When KCaVCl6 [P-31c] is calculated with r2SCAN+U+rVV10, the zz component of the K electric-field-gradient tensor in its principal axis system is -0.52 ×10²¹ V/m², the K quadrupolar asymmetry parameter η$_{Q}$ is 0.00, the magnitude of the K quadrupole coupling constant is 0.763 MHz, the highest K NQR frequency is 0.382 MHz, the zz component of the Ca electric-field-gradient tensor in its principal axis system is 1.29 ×10²¹ V/m² and the Ca quadrupolar asymmetry parameter η$_{Q}$ is 0.00.
When the cesium copper manganese sulfide Cs$_{2}$CuMnS$_{4}$ [Fddd] is calculated with r2SCAN+rVV10, the zz component of the S electric-field-gradient tensor in its principal axis system is -6.86 ×10²¹ V/m², the S quadrupolar asymmetry parameter η$_{Q}$ is 0.89, the magnitude of the S quadrupole coupling constant is 11.5 MHz and the highest S NQR frequency is 6.47 MHz.
We ran r2SCAN+rVV10 on C$_{13}$H$_{8}$BrN$_{3}$O [P$\bar{1}$] and found that its zz component of the O electric-field-gradient tensor in its principal axis system is -15.8 ×10²¹ V/m², its O quadrupolar asymmetry parameter η$_{Q}$ is 0.10, its magnitude of the O quadrupole coupling constant is 9.77 MHz, its highest O NQR frequency is 2.92 MHz, its zz component of the Br electric-field-gradient tensor in its principal axis system is 88.1 ×10²¹ V/m² and its Br quadrupolar asymmetry parameter η$_{Q}$ is 0.02.
We ran DFT-r2SCAN on BaPt$_{3}$GeSb [Cmcm] and found that its zz component of the Ba electric-field-gradient tensor in its principal axis system is 4.21 ×10²¹ V/m², its Ba quadrupolar asymmetry parameter η$_{Q}$ is 0.81, its magnitude of the Ba quadrupole coupling constant is 24.0 MHz, its highest Ba NQR frequency is 13.3 MHz, its zz component of the Ge electric-field-gradient tensor in its principal axis system is -8.63 ×10²¹ V/m² and its Ge quadrupolar asymmetry parameter η$_{Q}$ is 0.69.